According to hybrid DFT (HSE06), F on O's site next to Sc on Hf's site in monoclinic HfO2 (P21/c) (charge +1, spin 1/2, on the O site with 3 Hf at a mean 2.08 Å, about C1 symmetry, nucleus: O with 3 Hf at 2.05 to 2.12 Å, 2.72 Å from the atom with the most spin) has a PAW-sphere p spin population of the atom of 0.034 electrons.